At the ωB97X-D3(BJ) level, gaseous TiF4(py)⁻ (doublet, in loosely held pieces, anion of: tetrafluoro(pyridine)titanium) shows a shortest d(Ti–F) of 1.857 Å and a Ti–N separation of 6.790 Å.
At the ωB97X-D3(BJ) level, gaseous TiF4(OH2) (name: aquatetrafluorotitanium) shows a minimum center–ligand bond length r(Ti–F) of 1.751 Å, a center-to-ligand d_max(Ti–F) of 1.771 Å, a Ti–O separation of 2.307 Å, a min ∠F-Ti-F of 99 °, a largest angle subtended at Ti by two F atoms of 119 ° and a minimum F-Ti-O angle of 78 °.
According to PBE0-D3(BJ), gaseous TiF4(CO) has a shortest Ti-F bond in the coordination sphere of the central atom of 1.739 Å, a maximum centre–ligand Ti–F bond distance of 1.751 Å, a Ti-C bond length (central atom to ligand) of 2.732 Å, an IAO atomic charge at the Ti center of 1.75 e and a Q_Bader of the central Ti of 2.48 e.
According to ωB97X-D3(BJ), gaseous TiF4(NHMe2)⁺ (doublet, in loosely held pieces, cation of: (dimethylamine)tetrafluorotitanium) has a shortest d(Ti–F) of 1.729 Å and a Ti–N separation of 4.591 Å.
According to ωB97X-D3(BJ), gaseous TiF4(OH2)⁺ (doublet, in loosely held pieces, cation of: aquatetrafluorotitanium) (remark: DFT may falsely share the charge between the ion's pieces) has a shortest d(Ti–F) of 1.712 Å and a Ti–O separation of 4.213 Å.
According to ωB97X-D3(BJ), gaseous TiF4(OMe2) (name: (dimethyl ether)tetrafluorotitanium) has a minimum center–ligand bond length r(Ti–F) of 1.756 Å, a center-to-ligand d_max(Ti–F) of 1.769 Å, a Ti–O separation of 2.263 Å, a min ∠F-Ti-F of 99 °, a largest angle subtended at Ti by two F atoms of 120 ° and a minimum F-Ti-O angle of 81 °.
At the ωB97X-D3(BJ) level, gaseous TiF4(OH2)⁻ (doublet, in loosely held pieces, anion of: aquatetrafluorotitanium) shows a shortest d(Ti–F) of 1.854 Å and a Ti–O separation of 3.728 Å.